DFT results

strontium lanthanum copper selenide (SrLaCuSe₃) (P1̄), neutral copper antisite on the selenium site (3-fold site), supercell of 36 atoms by r2SCAN => mean outward shift of the defect site's first shell of neighbours -0.027 Å, largest shift of a host atom 0.146 Å
Ti-Co-Ni compound Ti₄Co₃Ni (Amm2) by r2SCAN+rVV10 (remark: doubtful: the cell and its end members may not have kept one structure) => energy of mixing from TiCo and TiNi in the Cmcm structure 17.92 meV/atom
In2GaAlP4 (Pm), neutral Ga vacancy (site 1 of 2), 32-atom cell, from the pure elements by r2SCAN+rVV10 => formation energy 4.58 eV
Mg3Ag12Al (P4/mmm), neutral Al interstitial, 32-atom cell, from the pure elements by r2SCAN (remark: doubtful) => formation energy 2.28 eV